[HSE06 (relaxed in HSE06)] self-trapped holes (a peroxide at charge +2) in amorphous In-Ga-Zn oxide (In:Ga:Zn = 1:1:4) (remark: a learned potential made the glass; not checked against measurements, and a related check on crystals missed): standard deviation over sites at the top of the valence band of the effective correlation energy U = 0.33 eV